Formula & Space group & Theory & Result \\
\hline
Ca$_{2}$Pd$_{6}$Te & No. 12 & DFT (r2SCAN) & Drude plasma frequency 3.33 eV; rms band velocity at the Fermi level 4.00 ×10⁵ m/s; ρ$_{0}$ × λ 19.7 ×10⁻¹⁶ Ω m²; lowest plasma frequency ω$_{p}$ 2.89 eV; ħω_p (max) 3.96 eV; resistivity × MFP along the best axis 14.8 ×10⁻¹⁶ Ω m² \\
C$_{9}$H$_{6}$FeO$_{8}$ & No. 2 & r2SCAN+rVV10 & zz component of the Fe electric-field-gradient tensor in its principal axis system 2.69 ×10²¹ V/m²; iron electric field gradient (EFG) asymmetry parameter 0.36 \\
MnRuRhAl & No. 216 & DFT (r2SCAN) & imaginary part of the dielectric constant due to interband transitions at 0.5 eV 41; imaginary part of the dielectric constant due to interband transitions at 0.75 eV 21; imaginary part of the dielectric constant due to interband transitions at 1 eV 37; imaginary part of the dielectric constant due to interband transitions at 1.25 eV 34; imaginary part of the dielectric constant due to interband transitions at 1.5 eV 33; imaginary part of the dielectric constant due to interband transitions at 2 eV 23 \\
K2UO4 & I4/mmm & hybrid DFT (HSE06) & computed E$_{g}$ 3.92 eV \\
Sc$_{4}$PtCu$_{3}$ & No. 123 & DFT (r2SCAN) & mean Sc Bader volume 11.2 Å3; mean Pt Bader volume 28.4 Å3; mean Cu Bader volume 21.3 Å3 \\
KFeHfS$_{3}$ & No. 11 & DFT (r2SCAN) & Bader partial charge averaged over K sites 0.83 e; Bader partial charge averaged over Fe sites 0.67 e; Bader partial charge averaged over Hf sites 2.11 e; Bader partial charge averaged over S sites -1.21 e \\
C$_{8}$H$_{8}$CuN$_{4}$NaO$_{2}$Se$_{4}$ & No. 14 & r2SCAN+rVV10 & volume 12.8 Å³ per atom \\
C$_{13}$H$_{10}$FNO & No. 2 & r2SCAN+rVV10 & electron effective mass 7.70 mₑ \\